Simulation summary

compound; case; theory; remark; result
a-In-Zn-O (cation ratio In:Zn = 1:1); O atom (bonded to 2 In and 2 Zn at 1.97 to 2.31 Å), quenched structure 5, no defects; HSE06 on r2SCAN geometries; "such values missed their lab check; a learned potential made the glass; the sign means little, as η is near 1"; nuclear quadrupole coupling constant C_Q of ¹⁷O 2.72 MHz
amorphous In-Ga oxide (In:Ga = 1:1); "O atom (bonded to 2 In and 1 Ga; 3.10 Å from the defect) at an O vacancy holding one H (charge +1; as H on metal; the missing O was bonded to 1 In and 2 Ga; nearest metals Ga at 1.6 Å, In at 2.2 Å, Ga at 2.8 Å, In at 3.4 Å and Ga at 3.6 Å)"; HSE06 on r2SCAN geometries; "such values missed their lab check; a learned potential made the glass; includes a lasting rearrangement of the glass"; nuclear quadrupole coupling constant C_Q of ¹⁷O 4.93 MHz
a-Ga-Zn-O (cation ratio Ga:Zn = 2:1); "O atom (bonded to 2 Ga and 1 Zn; 3.10 Å from the defect) at an O vacancy holding one H (charge +1; as H on metal; the missing O was bonded to 2 Ga and 2 Zn; nearest metals Ga at 2.2 Å, Zn at 2.4 Å, Ga at 2.4 Å, Zn at 2.6 Å and Ga at 3.5 Å)"; DFT (r2SCAN); "such values missed their lab check; a learned potential made the glass"; "nuclear quadrupole coupling constant C_Q of ¹⁷O 4.79 MHz; asymmetry parameter of the nuclear quadrupole interaction 0.41"
a-In–Ga–Zn–O with cation ratio In:Ga:Zn = 2:3:1; "O atom (bonded to 1 In, 1 Ga and 2 Zn; 2.80 Å from the defect) at an O vacancy (charge +2; the missing O was bonded to 2 In, 1 Ga and 1 Zn; nearest metals In at 2.1 Å, Ga at 2.2 Å, In at 2.3 Å, Zn at 2.6 Å and In at 3.2 Å)"; DFT (r2SCAN); "such values missed their lab check; a learned potential made the glass; the sign means little, as η is near 1"; "nuclear quadrupole coupling constant C_Q of ¹⁷O -3.11 MHz; asymmetry parameter of the nuclear quadrupole interaction 0.94"
amorphous In-Ga-Zn oxide (In:Ga:Zn = 10:1:1); "O atom (bonded to 3 In; 3.93 Å from the defect) at interstitial H (charge +1; as a hydroxyl; nearest metals In at 2.5 Å, In at 2.6 Å, In at 2.6 Å, In at 2.7 Å and In at 3.2 Å)"; LAK on r2SCAN geometries; "such values missed their lab check; a learned potential made the glass"; nuclear quadrupole coupling constant C_Q of ¹⁷O 4.36 MHz
low-density non-crystalline InGaZnO₄ (mass density 5.53 g/cm³); "O atom (bonded to 3 In and 1 Zn; 3.81 Å from the defect) at an O vacancy with one H 2.5 Å away (charge -1; as H on metal; the missing O was bonded to 4 In; the metals nearest to the vacant site are In at 1.9 Å, In at 2.0 Å, In at 2.5 Å, In at 2.7 Å and Ga at 3.6 Å)"; HSE06 on r2SCAN geometries; "such values missed their lab check; a learned potential made the glass; metals trap two of the electrons, and in HSE06 such forms are almost never as stable as charge +1; includes a lasting rearrangement of the glass"; nuclear quadrupole coupling constant C_Q of ¹⁷O 1.16 MHz
a-In–Ga–Zn–O with cation ratio In:Ga:Zn = 3:1:1; "O atom (bonded to 3 In; 2.77 Å from the defect) at an O vacancy holding one H (charge +1; as H on metal; the missing O was bonded to 1 In and 2 Ga; nearest metals Ga at 1.9 Å, Ga at 2.2 Å, In at 2.8 Å, In at 3.4 Å and In at 3.5 Å)"; DFT (r2SCAN); "such values missed their lab check; a learned potential made the glass"; "nuclear quadrupole coupling constant C_Q of ¹⁷O 5.12 MHz; asymmetry parameter of the nuclear quadrupole interaction 0.38"
a-In-Zn-O (cation ratio In:Zn = 1:2); O atom (bonded to 1 In and 3 Zn at 1.97 to 2.21 Å), quenched structure 7, no defects; HSE06 on r2SCAN geometries; "such values missed their lab check; a learned potential made the glass"; nuclear quadrupole coupling constant C_Q of ¹⁷O 1.91 MHz
a-Ga-Zn-O (cation ratio Ga:Zn = 1:1); "O atom (bonded to 1 Ga and 3 Zn; 3.93 Å from the defect) at an O vacancy holding two H (charge +2; as one H on metal and a hydroxyl; the missing O was bonded to 2 Ga and 1 Zn; nearest metals Ga at 1.8 Å, Zn at 2.2 Å, Ga at 2.9 Å, Zn at 3.1 Å and Ga at 3.2 Å)"; HSE06 on r2SCAN geometries; "such values missed their lab check; a learned potential made the glass; the sign means little, as η is near 1"; nuclear quadrupole coupling constant C_Q of ¹⁷O 2.90 MHz
a-In-Ga-O (cation ratio In:Ga = 2:1); "O atom (neighbours Ga at 1.88 Å (which has 5 O), In at 2.11 Å (6 O), In at 2.11 Å (6 O); 3.14 Å from the defect) at interstitial H (charge -1; as H on metal; nearest metals In at 1.8 Å, Ga at 2.5 Å, Ga at 2.8 Å, Ga at 2.9 Å and Ga at 3.0 Å)"; LAK on r2SCAN geometries; "such values missed their lab check; a learned potential made the glass; usually not the lowest form at this charge; includes a lasting rearrangement of the glass"; "nuclear quadrupole coupling constant C_Q of ¹⁷O 5.09 MHz; asymmetry parameter of the nuclear quadrupole interaction 0.21"
non-crystalline Ga₂O₃; O atom (bonded to 4 Ga at 1.84 to 2.22 Å), quenched structure 8, no defects; DFT (r2SCAN); "such values missed their lab check; a learned potential made the glass"; "nuclear quadrupole coupling constant C_Q of ¹⁷O -3.35 MHz; asymmetry parameter of the nuclear quadrupole interaction 0.70"
amorphous In-Zn oxide (In:Zn = 1:5); "O atom (bonded to 1 In and 3 Zn; 3.93 Å from the defect) at interstitial H (charge +1; as a hydroxyl; nearest metals Zn at 2.2 Å, Zn at 2.3 Å, Zn at 2.4 Å, Zn at 2.5 Å and Zn at 2.6 Å)"; DFT (r2SCAN); "such values missed their lab check; a learned potential made the glass"; "nuclear quadrupole coupling constant C_Q of ¹⁷O 0.47 MHz; asymmetry parameter of the nuclear quadrupole interaction 0.36"
a-In–Ga–Zn–O with cation ratio In:Ga:Zn = 3:1:2; "O atom (bonded to 3 In and 1 Zn; 2.80 Å from the defect) at an O vacancy with one H 2.1 Å away (charge -1; as H on metal; the missing O was bonded to 3 In; the metals nearest to the vacant site are In at 1.8 Å, In at 2.1 Å, In at 2.5 Å, In at 3.7 Å and In at 3.7 Å)"; LAK on r2SCAN geometries; "such values missed their lab check; a learned potential made the glass; the structure isn't a minimum in HSE06; it may ionize in a larger cell; metals trap two of the electrons, and in HSE06 such forms are almost never as stable as charge +1"; nuclear quadrupole coupling constant C_Q of ¹⁷O -1.82 MHz
a-In-Ga-O (cation ratio In:Ga = 1:5); "O atom (bonded to 1 In and 2 Ga; 3.64 Å from the defect) (the lower in coupling of 2 such) at interstitial H (charge -1; as a hydroxyl; nearest metals Ga at 2.2 Å, In at 2.6 Å, Ga at 2.8 Å, Ga at 2.8 Å and Ga at 3.1 Å)"; DFT (r2SCAN); "such values missed their lab check; a learned potential made the glass; metals trap two of the electrons, and in HSE06 such forms are almost never as stable as charge +1; includes a lasting rearrangement of the glass"; "nuclear quadrupole coupling constant C_Q of ¹⁷O 3.77 MHz; asymmetry parameter of the nuclear quadrupole interaction 0.31"
a-In–Ga–Zn–O with cation ratio In:Ga:Zn = 2:1:1; "O atom (bonded to 1 Ga and 3 Zn; 3.04 Å from the defect) at an O vacancy (charge +2; the missing O was bonded to 1 In, 2 Ga and 1 Zn; nearest metals Ga at 2.1 Å, Ga at 2.3 Å, In at 2.7 Å, Ga at 3.0 Å and Zn at 3.0 Å)"; HSE06 on r2SCAN geometries; "such values missed their lab check; a learned potential made the glass; includes a lasting rearrangement of the glass"; nuclear quadrupole coupling constant C_Q of ¹⁷O 3.25 MHz
a-Ga-Zn-O (cation ratio Ga:Zn = 5:1); "O atom (bonded to 3 Ga and 1 Zn; 3.88 Å from the defect) at an O vacancy (charge +2; the missing O was bonded to 2 Ga and 2 Zn; nearest metals Ga at 2.2 Å, Ga at 2.4 Å, Zn at 2.5 Å, Zn at 2.8 Å and Ga at 3.4 Å)"; LAK on r2SCAN geometries; "such values missed their lab check; a learned potential made the glass"; nuclear quadrupole coupling constant C_Q of ¹⁷O 4.01 MHz